Calculated properties

r2SCAN run on MnReNi4In2 (P4/mmm) (remark: doubtful: it includes the strain energy of another functional's geometry) finished: mixing energy relative to MnNi2In and ReNi2In in the Fm-3m structure = -21.32 meV atom⁻¹